DFT results

aqueous cleavage of the Si-C bond of Si(OH)3-C2H5 (a cluster model of a low-k film, as made or after a plasma) by HF, explicit solvation by 3 further H2O, 1 mol dm⁻³ etchant, by an associative mechanism
functional: PBE0-D3(BJ)/SMD//B3LYP-D4
remark: this method missed its lab check; the change with temperature is unreliable
log10 of the Eyring rate per bond in s⁻¹ (80 °C, 1 mol/L of etchant): -12.5

monoclinic (P21/c) HfO2 with Lu on 3.12% of the cation sites and Ta on 3.12% of the cation sites, stress-free, one quasi-random Hf30LuTaO64 cell
functional: r²SCAN+rVV10
effective coordination number of O: 3.4
mean bond length of O: 2.126 Å

pair of neutral In and Sn atoms in vacuum, lowest-energy state found, classical scattering from the repulsive branch, as a function of c.m. collision energy
functional: scalar-relativistic MP2
remark: not checked against measurements; less sure, as one determinant describes the pair poorly
momentum-transfer cross section (at 300 eV): 3.58 Å²

elementary step Ti(NH₃)Cl₃* → TiCl₃* + NH₃* on TiN(100) with mixed N/Ti termination
functional: RPBE//rev-vdW-DF2
activation barrier from the adsorbed reactant: 0.51 eV

amorphous InGaZnO4 (cooled at 3 K/ps), O atom (bonded to 2 Ga and 2 Zn; 2.82 Å from the defect) at an O vacancy (charge +2; the missing O was bonded to 1 Ga and 2 Zn; nearest metals Ga at 2.0 Å, Zn at 2.1 Å, Zn at 2.7 Å, Ga at 3.1 Å and Ga at 3.1 Å)
functional: HSE06 on r²SCAN geometries
remark: such values missed their lab check; a learned potential made the glass; the structure isn't a minimum in HSE06; includes a lasting rearrangement of the glass
quadrupole coupling C_Q of ¹⁷O: -2.89 MHz

extra H atom on the surface of free-standing puckered monolayer SnSe
functional: rev-vdW-DF2
most stable charge with Fermi level in mid gap: 0.00 e

diamond cubic silicon (Fd3̄m), N_Si–C_Si center, charge 0, spin 1/2, about C3v symmetry, nucleus: Si with 4 Si at 2.35 to 2.36 Å, 6.14 Å from the atom with the most spin, mean of 3 alike
functional: HSE06 hybrid DFT
remark: sensitive to the k-mesh; the isotropic part lacks core polarization
principal ²⁹Si hyperfine value (smallest in size): -3.06 MHz
principal ²⁹Si hyperfine value (middle in size): -3.08 MHz
principal ²⁹Si hyperfine value (largest in size): -6.23 MHz

clean (0001) surface of cobalt, etch step CCl4(g) → CCl3 (on 2 Co) + Cl (on 3 Co), where the CCl3 is held only through its Cl, with no bond from its C to the surface (CCl4 breaking its C-Cl bond), 0.84 nm² slab cell
functional: RPBE//r²SCAN+rVV10
remark: not checked against measurements; a far lower form of the product probably exists; a structure isn't fully relaxed
reaction energy (from the separated reactants to the product): -0.06 eV

the Y adatom on Y-terminated CrB-type YSi(010), ideal cut, lowest-energy termination
functional: r2SCAN meta-GGA
remark: not checked against measurements; uses lower magnetic states in which it wasn't relaxed; this ideal face wouldn't be stable in equilibrium
Vineyard attempt frequency (across [001]): 8.1 THz
magnitude of the saddle's imaginary frequency (across [001]): 0.7 THz

adsorbate-free Ru(0001), C atom (in C5H5; bonded to H and 2 C, and to 2 Ru of the surface) of the adsorbed product of the step RuCp2 → Ru(C5H5)* + C5H5*, surface coverage 0.99 nm⁻²
functional: r²SCAN ΔSCF on r²SCAN+rVV10 geometries
remark: its lab check passed, but had no case like this; the product may have lower forms
core-level C 1s binding energy (from the Fermi level, calibrated to one measured line): 284.50 eV

the reaction Ir(C2H4)2(Cp)* → Ir(C2H4)2* + (Cp)* on Ir(211)
functional: RPBE//rev-vdW-DF2
remark: it probably has a faster way to split; DFT didn't follow the whole path
activation barrier from the adsorbed reactant: 0.46 eV
energy of the transition state relative to the gas-phase reactant: -0.44 eV

alpha-quartz silica (P3₂21), N_O–Ge_Si center, charge state +1, total spin 1, approximate point group C1
functional: DD-PBE0 on HSE06 geometries
remark: such values missed their lab check; not corrected for spin contamination
zero-field splitting D (spin-spin part only): 54407 MHz
size of the zero-field splitting E (spin-spin part only): 317 MHz

reaction (CH₃)₃CNH* + O* → (CH₃)₃CN* + OH* on the Mo(110) surface
functional: rev-vdW-DF2
N-H distance in the transition state (breaking bond): 1.39 Å
H-O distance in the transition state (forming bond): 1.22 Å
magnitude of the transition state's imaginary frequency (rigid slab): 1386 cm-1
net Bader charge on the adsorbate in the transition state: -1.59 e
zero-point correction to the forward barrier: -0.14 eV

tantalum arsenide (I4₁md), freestanding nanowire (growth direction [110], diameter 0.6 nm), 8-atom Ta₄As₄ repeat unit, axial transport at 300 K
functional: PBEsol + non-self-consistent spin-orbit coupling on rescaled r²SCAN geometries
remark: not checked against measurements; partly reconstructed from the ideal cut
ballistic conductance: 3.00 G₀
ballistic conductance per cross-sectional area: 0.824 ×10¹⁵ S/m²
ratio to the bulk's ballistic conductance per area: 23.1
ratio to the bulk's conductivity (at the same constant relaxation time): 49.8

gas-phase reaction WO2 → WO + O
functional: a collision-limit estimate on r²SCAN-D4//PBE0-D3(BJ)
remark: not checked against measurements; spin-orbit coupling is treated only roughly; a ground state's spin is unsure
log10 of an upper bound on the high-pressure rate constant in s⁻¹ (200 °C): -61.6
log10 of an upper bound on the high-pressure rate constant in s⁻¹ (300 °C): -48.0
log10 of an upper bound on the high-pressure rate constant in s⁻¹ (400 °C): -38.4

4H-silicon carbide, Hᵢ defect, 4H polytype, charge +1, atom: Si with 4 C at 1.86 to 1.96 Å, 3.0 Å from the defect
functional: PBEsol ΔSCF on r²SCAN geometries
remark: such values missed their lab check; the frozen core may make Si's shifts 10 to 20% too large
core-level Si 2p binding-energy shift (relative to the same site in the perfect crystal): 0.95 eV
core-level Si 2p binding-energy shift (relative to the mean over Si's sites in the perfect crystal): 0.93 eV